DFT results

compound  space group  case  theory  volume [Å³/atom]
trigonal Rb$_2$InScS$_4$  P$\bar{3}$m1  -  r2SCAN meta-GGA  25
tetragonal Ag$_8$Al  I4/mmm  -3% biaxial strain in the (110) plane  HSE06 hybrid DFT  17
A15 V$_3$Ga  Pm$\bar{3}$n  -  DFT-LDA  13
HfFeIrIn  F-43m  -  SOGGA  16
cubic BaPt$_4$In  F$\bar{4}$3m  -  HSE12s+SOC  19
hexagonal CoPd$_5$  P$\bar{6}$2m  +1.5% biaxial strain in the (10-10) plane  DFT (PBEsol)  14
La2RhAu  R3m  -  r2SCAN meta-GGA  28
Ir4Tl4AlB  C2/m  -  DFT-LDA  17